Task: estimate the transition-state theory on optB88-vdW//r2SCAN+rVV10 result for dichlorobis(cyclopentadienyl)hafnium adsorbed on a full inhibitor layer of bis(dimethylamino)dimethylsilane (bound by SiMe2(NMe2)2 + H* → SiC4H12N* + C2H7N; 1.7 per nm²) on OH-terminated amorphous HfO2 (6.7 OH nm⁻²) (A = 1.19 nm², P = 10 Pa) (remark: not checked against measurements; one patch of a glass that a learned potential made; with estimated vibrations).
Answer: log10 of the equilibrium fractional coverage by the intact molecule, ignoring reactions (250 °C) -6.1

Q: What does DD-r2SCAN give for Ni on Ti's site in anatase TiO2 (I41/amd) (in its lowest form at each charge) (remark: not checked against measurements)?
A: The relaxation volume (charge -2, Fermi level at the valence band top) is 2.3 Å³ and the relaxation volume (charge -2, Fermi level at the conduction band bottom) is 2.8 Å³.

Task: estimate the PBEsol with a finer k-mesh on r2SCAN+rVV10 geometries result for a short-circuited capacitor of tetragonal P4mm PbTiO3(001) with Ir-terminated IrAl(001) electrodes (17 cation layers, TiO2-terminated, CsCl-type IrAl strained to match the film, abrupt interfaces, single domain) (remark: the same calculation in r2SCAN+rVV10 missed its lab check; the electrode is strained by up to 8.3%; carriers spilled into the film in r2SCAN+rVV10, so barriers and fields reflect a pinned band edge, not the interface; includes any change in the interface's bonding).
Answer: change in the electron barrier on polarization switching (pointing away from the electrode minus toward it) 0.74 eV

Task: estimate the r2SCAN result for the recoil ejection of Mo from the surface of initially bare Mo(110), then modified (added H: 4.8 per nm²) (kick along the outward normal to the Mo atom, which has 10 Mo-Mo and 2 Mo-H bonds to the surface and lies 1.10 Å below the highest atom, 0.84 nm² cell at 0 K).
Answer: mean length of its Mo-Mo bonds to the surface (before the kick) 2.88 Å, mean length of its Mo-H bonds to the surface (before the kick) 2.01 Å, Bader charge of the kicked Mo (before the kick) 0.21 e, mean Bader charge of the H bonded to it (before the kick) -0.44 e and mean Bader charge of the Mo bonded to it (before the kick) 0.08 e

Task: estimate the harmonic transition-state theory on RPBE//rev-vdW-DF2 result for the surface reaction OH_ads → H_ads + O_ads on the Si termination of PtSi(011) (cell parameters b < a < c).
Answer: log10 of the forward rate constant in s⁻¹ (200 °C) -3.5, log10 of the forward rate constant in s⁻¹ (300 °C) -0.7 and log10 of the forward rate constant in s⁻¹ (400 °C) 1.2

Task: estimate the rev-vdW-DF2 result for the process MoO(NH2)(OH)(a) → MoO(H2O)(NH)(a) on a β-Mo2N(001) slab terminated by Mo/N (remark: this method puts whole depositions too far uphill).
Answer: reaction energy (each species adsorbed separately) 0.75 eV

Q: What does RPBE give for the Σ29 (730)[001] symmetric tilt grain boundary in bcc W (remark: not checked against measurements)?
A: The work of separation is 4.50 J/m².

Task: estimate the r2SCAN+rVV10//rev-vdW-DF2 result for *AlCl3F → *AlCl2F + *Cl on the Al/Rh-terminated RhAl(110) facet (remark: the same calculation in rev-vdW-DF2 missed its lab check).
Answer: activation barrier from the adsorbed reactant 0.47 eV

Task: estimate the ωB97M-V/SMD//B3LYP-D4 result for neutral aqueous hydrolysis of GaCl2(H2O)–NH2 (a cluster mimicking GaN) at the Ga–N bond (+3 explicit H2O, pure H2O, hydrolysis) (remark: this method missed its lab check; the metal has fewer neighbors than in many solids, so may react far more easily than its film; the metal may hold too few waters; ωB97M-V's barriers on metals are below measured ones).
Answer: Gibbs energy barrier at 25 °C (largest rise from the reactants or any minimum reached first) 49.3 kJ/mol and log10 of the Eyring rate per bond in s⁻¹ (25 °C, in pure water) 4.2

Task: estimate the transition-state theory on ωB97M-V//r2SCAN+rVV10 result for the reaction CF3COOH → O2CCF3* + H* (opening one of the surface's Si-O bonds) on OH-terminated amorphous SiO2 (4.1 OH nm⁻²) (A = 1.45 nm², P = 10 Pa) (remark: r2SCAN+rVV10 missed its lab check on sticking probabilities; a lower path may exist; one patch of a glass that a learned potential made; the slab has a lower form; with estimated vibrations).
Answer: log10 of the rate constant of the reaction from the adsorbed state in s⁻¹ (250 °C) -2.7

Q: What does RPBE//r2SCAN+rVV10 give for the reaction GeH2(g) + H* → GeH3* (insertion in a surface bond) at a surface Si atom on H-covered Si(110) (surface cell area 1.25 nm²) (remark: not checked against measurements)?
A: The adsorption energy before reaction (negative if bound) is -0.35 eV and the reaction energy (from the separated reactants to the product) is -1.48 eV.

Q: What does CCSD(T)//ωB97X-D3(BJ) give for the gas-phase ion-pair formation e⁻ + GaH(OEt) → Ga(OEt)⁺ + H⁻ + e⁻ (remark: not checked against measurements)?
A: The thermochemical threshold energy at 0 K is 9.33 eV.

Q: What does ωB97X-D3(BJ) give for gaseous W(CH3)F5?
A: The dipole moment is 1.99 D.

Q: What does PBE0-D3(BJ) give for gaseous [ZnMe(OH)]2?
A: The Zn-C distance (centre to ligand) is 1.931 Å, the Zn-O distance (centre to ligand) is 1.942 Å, the intrinsic atomic orbital charge on the central Zn is 1.34 e, the Bader charge on the central Zn is 1.07 e and the distance between the two central atoms is 3.005 Å.

Task: estimate the PBEsol result for Mg/Hf co-doped rocksalt AlN with 25% Mg and 25% Hf on the cation sites (no applied stress, one SQS realization with cell contents Al24Mg12Hf12N48) (remark: the same calculation in r2SCAN+rVV10 missed its lab check).
Answer: energy relative to the wurtzite phase -43.3 meV per formula unit

Task: estimate the r2SCAN+rVV10 result for the reaction SiH2Cl2(g) → SiH2Cl* + Cl* (dissociative adsorption; SiH2Cl goes to the N atom and Cl to the Ga atom) at two bonded surface atoms (bare Ga and bare N) on pristine GaN(11-20) (1.14 nm² surface cell).
Answer: zero-point correction to the adsorption energy before reaction 0.02 eV and zero-point correction to the reaction energy (from the separated reactants to the product) 0.03 eV

Q: What does r2SCAN+rVV10 give for polar orthorhombic (Pca21) Hf0.5Zr0.5O2 with V on 6.25% of the cation sites and N on 3.12% of the anion sites (stress-free, one quasi-random Hf15Zr15V2O62N2 cell)?
A: The volume per cation site is 33.41 Å³ and the mean polar displacement of the anions from their fluorite sites is 0.268 Å.

Q: What does ωB97M-V/SMD//B3LYP-D4 give for the Si–H oxidation reaction of Si(OH)F2-H with the HO2⁻ ion in aqueous solution (3 additional explicit water molecules, 1 M etchant, stepwise oxidation) (remark: this method missed its lab check; the change with temperature is unreliable; probably too high, as this functional overestimates saddles with a long O-O bond)?
A: The Gibbs energy barrier at 80 °C (largest rise from the reactants or any minimum reached first, even off the path) is 82.6 kJ/mol and the log10 of the Eyring rate per bond in s⁻¹ (80 °C, 1 mol/L of etchant) is 0.7.

Task: estimate the RPBE on rev-vdW-DF2 geometries result for V adatom on a free-standing 1H-NbS2 monolayer containing a single top-layer S vacancy (remark: the same calculation in r2SCAN+rVV10 missed its lab check).
Answer: binding energy (at its deepest site, against the free atom, positive if bound) 4.55 eV, energy relative to the free atom (at the transition state for passing through) -2.87 eV, energy relative to an adatom on the pristine sheet (at its deepest site) 0.52 eV and energy relative to an adatom on the pristine sheet (at the transition state for passing through) 2.20 eV

Task: estimate the DD-RSH-CAM result for an Ag atom occupying a Cd lattice site in greenockite (CdS) (remark: a charge may not be stable; a lower state may be missing; this method missed its lab check on levels).
Answer: emission width at 300 K (electron capture at charge 0) 0.30 eV

Task: estimate the r2SCAN result for the 14 Ga atoms in amorphous In-Ga-Zn-O (In:Ga:Zn = 3:1:1) (quenched sample no. 2, free of defects) (remark: such values missed their lab check; a learned potential made the glass).
Answer: mean size of the quadrupole coupling C_Q of ⁷¹Ga (over all) 15.7 MHz, mean size of the quadrupole coupling C_Q of ⁷¹Ga (over the 7 bonded to 4 O) 19.2 MHz and mean size of the quadrupole coupling C_Q of ⁷¹Ga (over the 7 bonded to 5 O) 12.2 MHz

Task: estimate the B2GP-PLYP-D3(BJ)//ωB97X-D3(BJ) result for the gas-phase ion-pair formation e⁻ + Hf(NH2)3(NMe2) → Hf(NH2)2(NMe2)⁺ + NH2⁻ + e⁻ (remark: not checked against measurements).
Answer: thermochemical threshold energy at 0 K 9.49 eV

Task: estimate the B2GP-PLYP-D3(BJ)//ωB97X-D3(BJ) result for the gas-phase dissociative electron attachment e⁻ + Zr(CH2tBu)Cl3 → ZrCl3⁻ + CH2tBu (remark: not checked against measurements; a ground state's spin is unsure; spin-contaminated).
Answer: thermochemical threshold energy at 0 K 1.66 eV

Q: What does HSE06 on r2SCAN geometries give for Al_{i} diffusion in MoP (P-6m2) (remark: not checked against measurements; a hybrid on so coarse a k-mesh is unreliable in a metal)?
A: The migration barrier (within the (001) plane) is 1.26 eV.

Task: estimate the r2SCAN-D4/SMD//B3LYP-D4 with no outer waters result for the aqueous half-reaction [RuOF3(OH)(H2O)] + 2 H⁺ + 2 e⁻ ⇌ [RuF3(OH)(H2O)2] (remark: the same calculation in ωB97M-V/SMD missed its lab check; the method's mean absolute error on like measurements is 0.26 V).
Answer: standard reduction potential vs SHE 1.23 V

Task: estimate the rev-vdW-DF2//r2SCAN+rVV10 result for RuO4 adsorbed on a full inhibitor layer of CF3COOH (bound by CF3COOH → C2O2F3* + ½ H2; 6.1 per nm²), less one molecule per cell, on pristine Cu(111) (1.48 nm² surface unit cell) (remark: not checked against measurements; the inhibitors move aside, over an unknown barrier).
Answer: molecular adsorption energy (negative if bound) -2.40 eV

Q: What does PBE0-D3(BJ)/SMD//B3LYP-D4 give for the wet-etch reaction in which aqueous OH⁻ breaks the Si-Si bond of silicon modeled as a SiF3-Si(SiH3)3 cluster (with 3 extra explicit water molecules and 1 M etchant, via an associative route) (remark: this method missed its lab check)?
A: The Gibbs energy of the reactant complex relative to the separated reactants (25 °C) is 46.6 kJ/mol, the Gibbs energy of the first intermediate relative to the separated reactants (adduct, 25 °C) is -67.9 kJ/mol, the Gibbs energy of the second transition state relative to the separated reactants (Si-Si breaks, 25 °C) is -30.3 kJ/mol, the Gibbs energy of the second intermediate relative to the separated reactants (with the bond broken and a new group on the center, 25 °C) is -45.0 kJ/mol, the Gibbs energy of the third intermediate relative to the separated reactants (with the bond broken and a new group on the center, 25 °C) is -35.8 kJ/mol and the Gibbs energy of the fourth transition state relative to the separated reactants (H transfer, 25 °C) is -33.0 kJ/mol.

Q: What does transition-state theory on optB88-vdW//r2SCAN+rVV10 (no better than guessing on published processes) give for the initial uptake of MoOCl4 after the inhibitor butanal (100 Pa; a layer with a one-molecule gap in each cell wherever it stays) on clean W(110) vs. amorphous SiO2 with 4.1 OH/nm² (at 10 Pa precursor) (remark: r2SCAN+rVV10 missed its lab check on sticking probabilities; first steps on ideal surfaces, not a film's selectivity; one patch of a glass that a learned potential made; the slab has a lower form; this approach missed its lab check on selectivity; uptake on W(110) may be too high)?
A: The log10 of the uptake rate on W(110) over that on SiO2 (250 °C) is 1.1, the log10 of the uptake rate on W(110) over that on SiO2 (400 °C) is 1.9 and the log10 of the uptake rate on W(110) over that on SiO2 (550 °C) is 2.4.

Task: estimate the PBEsol on HSE06 geometries result for Si on C's site (charge 0; 1.1 Å into the 4H-SiC from the interface at the Si face (0001) of 4H-SiC; nearest its centre are Si at 0.0 Å, Si at 2.2 Å and Si at 2.2 Å) in a stack of 4H-SiC with SiO2 films on its polar faces (remark: atoms' shifts narrowly missed their lab check; one small model of the interface).
Answer: initial-state C 1s binding-energy shift caused by the defect (one atom 3.2 Å from the defect's centre, the 3rd highest in value of 3 sorts there) -0.12 eV, initial-state C 1s binding-energy shift caused by the defect (one atom 3.2 Å from the defect's centre, the 2nd highest in value of 3 sorts there) -0.05 eV, initial-state C 1s binding-energy shift caused by the defect (one atom 3.2 Å from the defect's centre, the highest in value of 3 sorts there) 0.02 eV, initial-state C 1s binding-energy shift caused by the defect (one atom 3.3 Å from the defect's centre, the lower in value of 2 sorts there) -0.12 eV, initial-state C 1s binding-energy shift caused by the defect (mean over 3 atoms 3.3 Å from the defect's centre, the higher in value of 2 sorts there) 0.01 eV and initial-state O 1s binding-energy shift caused by the defect (one atom 3.3 Å from the defect's centre) -0.10 eV

Q: What does B3LYP-D4/C-PCM give for the second intermediate in the aqueous cleavage of the Si-N bond of Si(OH)3-NHSiH3 (a cluster model of silicon nitride) by F⁻ (1 further explicit water, etchant at 1 mol/L, associative path; at this point: adduct)?
A: The Si-N distance (bond to the leaving group) is 2.002 Å, the Si-F distance (new bond) is 1.718 Å and the angle between the new bond and the bond to the leaving group is 176 degrees.

Q: What does r2SCAN with semicore states give for the 18 Ga atoms in amorphous In-Ga oxide (In:Ga = 3:1) (defect-free, quenched sample 4) (remark: such values missed their lab check; a learned potential made the glass)?
A: The mean size of the quadrupole coupling C_Q of ⁷¹Ga (over all) is 16.4 MHz, the mean size of the quadrupole coupling C_Q of ⁷¹Ga (over the 10 bonded to 4 O) is 16.4 MHz and the mean size of the quadrupole coupling C_Q of ⁷¹Ga (over the 7 bonded to 5 O) is 17.5 MHz.

Q: What does transition-state theory on r2SCAN+rVV10 give for the reaction [C5H6O2]H* + Hf(NEtMe)4 → [C5H6O2]Hf(NEtMe)3* + HNEtMe (Hf(NEtMe)4 = tetrakis(ethylmethylamido)hafnium) at a full inhibitor layer of acetylacetone (enol) (bound by Hacac → C5H7O2* + ½ H2; 2.5 per nm²) on pristine Ru(0001) (A = 1.57 nm², P = 10 Pa) (remark: not checked against measurements; the top may be a constrained point on the way into the layer; with estimated vibrations)?
A: The Arrhenius activation energy of the reaction from the adsorbed state (250 °C) is 0.55 eV, the log10 of the prefactor of the reaction from the adsorbed state in s⁻¹ (250 °C) is 9.7, the log10 of the rate constant of the reaction from the adsorbed state in s⁻¹ (250 °C) is 4.4, the log10 of the reverse rate constant in s⁻¹ (250 °C) is 1.8 and the log10 of the reaction probability per collision (250 °C) is -6.0.